First-principles data

When La4ScGa5 [P4/mmm, #123] is calculated with r2SCAN meta-GGA, the mean Bader basin volume (La) is 24.5 Å³, the mean Bader basin volume (Sc) is 12.9 Å³ and the mean Bader basin volume (Ga) is 27.9 Å³.

We ran r2SCAN meta-GGA on Ti3VC4 [I4/mmm, #139] and found that its plasma frequency is 4.36 eV, its rms Fermi velocity is 4.96 ×10⁵ m/s, its resistivity times mean free path is 13.1 ×10⁻¹⁶ Ω m², its lowest plasma frequency is 4.32 eV, its highest plasma frequency is 4.45 eV and its resistivity times mean free path along best axis is 12.2 ×10⁻¹⁶ Ω m².